Computed values

Task: estimate the DFT-PBEsol result for Al2GeTe (I-42d, #122).
Answer: directionally averaged hole effective mass (harmonic mean) 0.196 mₑ, G_VRH 28.73 GPa, VRH Young's modulus 73.15 GPa, elastic constant C11 79.11 GPa and elastic constant C12 41.19 GPa

Q: What does PBEsol+D3(BJ) give for AgHg2BSe3S (Pmn2_1, #31)?
A: The calculated band gap is 0.34 eV.

Task: estimate the DFT-r2SCAN result for GeC (R-3m).
Answer: lowest ω_opt(Γ) (< 0 if imaginary) 138.4 cm^-1, average κL at 300 K 152.0 W m⁻¹ K⁻¹, κL perpendicular to c at 300 K 160.9 W m⁻¹ K⁻¹, c-axis component of the lattice thermal conductivity tensor at 300 K 134.1 W m⁻¹ K⁻¹ and isotopically pure lattice thermal conductivity κ_pure at 300 K, averaged over x, y and z 245.7 W m⁻¹ K⁻¹

Q: What does DFT-r2SCAN give for GeSiC2 (P-4m2) (at 8 GPa)?
A: The mean atomic volume is 10.7 Å³ per atom.

Q: What does DFT-r2SCAN give for In2GeS (R-3m, #166)?
A: The DOS near EF (about ±0.2 eV) is 0.387 states/eV per atom and the average Fermi velocity is 8.181 10⁵ m/s.

Task: estimate the MACE-MPA-0 (machine-learned potential) result for germanium diselenide (Pbcn, #60) (remark: doubtful: it relaxed to a cell whose proportions differ from the given one's by over 8%).
Answer: mean atomic volume 25.5 Å³ per atom

Q: What does PET-OMat-S (machine-learned potential) give for L10 NiPd (P4/mmm, #123)?
A: The E_form is 0.02 eV per atom.

Q: What does MACE-MPA-0 (machine-learned potential) give for SrRuTeO6 (P312, #149) (pressurized to 5 GPa)?
A: The lowest ω_opt(Γ) (< 0 if imaginary) is 128.9 cm^-1.